Computed values

GGA-PBE gives the (100) surface of Cd5S2Se2Te (I-4m2) (6.5 Å film) (remark: doubtful: it includes the strain energy of another functional's geometry) a surface energy γ of 0.33 J/m².